Computed values

Crystal, Case, Functional, Remark, Result
In2O3 (amorphous), "In atom (bonded to 5 O and 1 H; to 6 O without the defect; 2.44 Å from the defect) at interstitial H (charge -1; as H on metal; nearest metals In at 2.0 Å, In at 2.1 Å, In at 2.4 Å, In at 2.8 Å and In at 3.3 Å)", HSE06 on r²SCAN geometries, "such values missed their lab check, which had only other elements; a learned potential made the glass; usually not the lowest form at this charge", ¹¹⁵In quadrupole coupling C_Q (eQV_zz/h) 341 MHz
the reactant complex of the gas-phase abstraction Ru(CH2CHCHCH2)(PhEt) + O → Ru(cyclo[C(CH2CH2)CHCHCHCHCH])(CH2CHCHCH2) + OH, triplet; PhEt: ethylbenzene, PBE0-D3(BJ)//ωB97X-D3(BJ), not checked against measurements, relative enthalpy at 298 K (vs. separated reactants) -212.1 kJ mol⁻¹
(0001) surface of ruthenium with every fcc hollow occupied by one hydrogen atom, "Hf atom (in C16H41HfN4, which has no bond to the surface; bonded to 4 N) of reacted Hf(NEt2)4 (turned into C16H41HfN4 (with H from the slab, with no bond to the surface)), at a coverage of 0.63/nm²", PBEsol ΔSCF on r²SCAN+rVV10 geometries, "not checked against measurements; other products may be lower; a charge-transfer final state, so the main line may lie higher; less sure for a transition metal in a compound", "core-level Hf 4f7/2 binding-energy shift (relative to Hf bonded to 4 N in gaseous Hf(NEt2)4, after adding the adsorbate-free surface's work function) 0.99 eV"
fourth transition state in the aqueous oxidation of the Si-Si bond of Si(SiH3)F2-SiH3 (a cluster model of silicon) by HO2⁻, "1 further explicit water, etchant at 1 mol/L, multistep oxidation; at this point: 2 Si-O bonds form, Si-Si breaks, O-O breaks and H transfer", ωB97M-V/SMD//B3LYP-D4, -, Wiberg bond index of the Si–Si bond to the leaving group 0.67; partial charge on the central Si from IAO population analysis 1.32 e; IAO charge on the leaving Si 0.27 e
GaN, "substitutional potassium on the gallium site (K(Ga)), -1 charge state, S = 1/2, symmetry close to Cs", PBEsol on HSE06 geometries, -, spin population summed over all Ga atoms 0.00 electrons; spin population summed over all K atoms 0.04 electrons; spin population summed over all N atoms 0.95 electrons
one Cl atom replacing one O atom in amorphous In-Ga-Zn oxide (In:Ga:Zn atomic ratio 1:3:2), "oxygen position formerly bound to one gallium (1.82 Å) and three zinc atoms (1.99, 2.00, 2.02 Å)", HSE06 (relaxed in HSE06), a learned potential made the glass; not checked against measurements; one site in one model, "reaction energy E_r for occupying the vacant O site from ½Cl2 (charge state going from 0 to +1, electron chemical potential at the CBM, negative if downhill) -1.20 eV; reaction energy E_r for occupying the vacant O site from ½Cl2 (charge state going from +2 to +1, electron chemical potential at the CBM, negative if downhill) -1.64 eV"
"NF3 adsorbed on fluorinated bixbyite Y2O3(111), with 3.1 bridging F per nm²", "coverage 0.52 per nm², reacted: split into NO (with O from the surface, on O and Y) and 3 × F (on Y), 3 F-N bonds opened", ωB97M-V//r²SCAN+rVV10, not checked against measurements; other products may be lower, "ΔE_ads, reactive, from the gas phase (exothermic < 0) -7.06 eV"
"aniline adsorbed on hydroxylated MgO(111), with 13.1 bridging OH per nm²", "molecular adsorption, coverage 1.09 nm⁻²", rev-vdW-DF2//r²SCAN+rVV10, not checked against measurements, E_ads (negative for stable adsorption) -0.48 eV
H2 on CH2CHCH2/Rh(211) at a precoverage of 2.8 CH2CHCH2/nm², 1.07 nm² surface supercell, optB88-vdW//rev-vdW-DF2, the same calculation in rev-vdW-DF2 missed its lab check on clean surfaces; an adsorbed state may be short-lived; it may split as it lands, "adsorption energy (negative values indicate binding) -0.26 eV; change in adsorbate binding energy from the clean surface (positive = weakened, negative = strengthened) 0.26 eV"
galena (PbS), substitutional hydrogen on the sulfur site (H(S)), HSE06 + a hydrogenic model with r²SCAN's band mass, "spin-orbit coupling matters here, and is left out; this method missed its lab check", E(+1/0) - E_VBM 0.80 eV; E_CBM - E(+1/0) 0.00 eV
AlN(000-1) surface with hydrogen adatoms, "reaction GaCl(g) → GaCl* (adsorption of a growth species), H-covered to 0.75 monolayer, 1.00 nm² periodic surface cell", r²SCAN+rVV10, not checked against measurements, adsorption energy (negative values indicate binding) -1.49 eV
amorphous phase of GeO2, "one H2O molecule, at one cell's bottleneck, in a ring of 11 Ge and 11 O atoms, centred 2.18 Å from the nearest atom of the undisturbed glass, closest contact H to O 1.89 Å, at the transition state", r²SCAN+rVV10, a learned potential made the glass, net charge of the molecule from Bader analysis 0.01 e; length of the molecule's longest bond 0.972 angstrom; max. glass-atom displacement 0.55 angstrom; glass strain energy 0.37 eV